Calculated properties

Formula  Symmetry  Case  Functional  Remark  Formation enthalpy [eV/atom]  expt.
MoReS2Te2  P-6m2  -  PBE+D3(BJ)  -  -0.36  -
Hf2MoRu3Si3  Amm2  -  BLYP  -  -0.59  -
Al$_4$P$_2$AsSb  R3m, rhombohedral  -  PBEsol+D3  -  -0.37  -
In$_3$Ca$_2$As$_3$  P4mm, tetragonal  -  PET-OMat-S (machine-learned potential)  -  -0.43  -
BiTaO4  Cmmm  started as Cmmm  PBEsol  -  -2.10  -
Li$_3$Na$_2$F$_5$  I4/mmm, tetragonal  -  PW91  doubtful: it includes the strain energy of another functional's geometry  -2.85  -
SiGe$_7$  P3m1, trigonal  -  PBEsol  -  0.02  -
In$_2$Ag$_2$SeTe$_3$  Amm2, orthorhombic  -  r2SCAN+rVV10  doubtful: it includes the strain energy of another functional's geometry  -0.29  -
AlRuSc$_2$O$_6$  I4/m, tetragonal  -  PBE  -  -2.35  -
CdHgV2O7  C2  -  PBEsol  -  -1.93  -
GaB$_2$Al$_3$As$_6$  P31m, trigonal  -  PBEsol  -  -0.13  -
dicobalt phosphide  Fm$\bar{3}$m, cubic  -  PBE  -  -0.56  Co2P (Pnma): formation enthalpy = -44.8 kcal/mol (298 K)
Y6MoO12  R-3  -  PBE  -  -3.27  -
InAgLa$_6$  P$\bar{6}$m2, hexagonal  -  PBEsol  -  -0.17  -
Al$_2$TaZr  P3m1, trigonal  -  PET-MAD-S 1.6 (machine-learned potential)  -  -0.05  -
Mo$_3$Nb  Pm$\bar{3}$m, cubic  -  PBEsol  -  0.44  -